Calculated properties

- PaAuBr6 [No. 2]: r2SCAN+rVV10 m_h* (4° from a) 0.84 m₀, effective hole mass along a direction tilted 14° from the normal to the a–b plane 8.4 m₀, hole effective mass m_h* at 27° to the [11−1] axis 24 m₀
- AlNi9Ta2 [No. 123]: r2SCAN avg. Bader charge (Ta) 1.36 e, avg. Bader charge (Ni) -0.52 e, avg. Bader charge (Al) 1.92 e
- Cr5FrSe8 [No. 12]: r2SCAN Cr 3d PDOS per atom integrated over occupied states 4.7, normalized first moment of the occupied Cr 3d projected density of states about the VBM -2.28 eV, Se 4p PDOS per atom integrated over occupied states 4.7, normalized first moment of the occupied Se 4p projected density of states about the VBM -2.92 eV
- BaHf(AsO4)2 [P-3]: r2SCAN 15 component of the elastic stiffness tensor in Voigt notation -0.9 GPa
- Ni4ZrHf2As4 [No. 6]: r2SCAN 44 component of the elastic stiffness tensor in Voigt notation 79.7 GPa, 55 component of the elastic stiffness tensor in Voigt notation 59.3 GPa, 66 component of the elastic stiffness tensor in Voigt notation 78.7 GPa, 15 component of the elastic stiffness tensor in Voigt notation -5.3 GPa, 25 component of the elastic stiffness tensor in Voigt notation -2.8 GPa, 35 component of the elastic stiffness tensor in Voigt notation -11.1 GPa
- In2Mg2Se5 [No. 164]: r2SCAN+rVV10 incompressibility 38 GPa
- PaFr2Br6 [No. 225]: r2SCAN+rVV10 magnitude of the Pa spin magnetic moment with spin-orbit coupling 0.89 μB, net spin magnetic moment including spin–orbit interaction 0.94 μB per formula unit
- AgSrTe2S4 [No. 121]: r2SCAN E_F-referenced center of mass of the occupied S 3p partial DOS -3.07 eV
- C18H6Mg3O12 [No. 148]: r2SCAN+rVV10 shifted to the HSE06 gap photon energy hν at the 1 per micron onset of direct absorption 4.40 eV, computed E_onset − E_g 0.07 eV, photon energy hν at the 10 per micron onset of direct absorption 4.52 eV, direct-transition absorption coefficient α(589 nm) 0.00 per μm, ideal solar conversion efficiency of a 0.5 micron thick PV cell without phonon-assisted absorption 0.0 %
- C8H8Ag2N4O5S [No. 2]: r2SCAN+rVV10 Ag 4d PDOS per atom integrated over occupied states 9.8, normalized first moment of the occupied Ag 4d projected density of states about the VBM -1.80 eV, C 2p PDOS per atom integrated over occupied states 2.6, normalized first moment of the occupied C 2p projected density of states about the VBM -6.00 eV, O 2p PDOS per atom integrated over occupied states 5.0, normalized first moment of the occupied O 2p projected density of states about the VBM -3.52 eV
- Rh4YCa2Sb3 [No. 115]: r2SCAN CIELAB lightness L* 73, a* coordinate in CIELAB color space 2, CIELAB b* (+ yellow, − blue) 1, CIELAB chroma C* 3
- BiInTi4 [No. 65]: r2SCAN real part ε_1 of the complex permittivity for 633 nm light 2.5, imaginary permittivity ε″ at 633 nm 22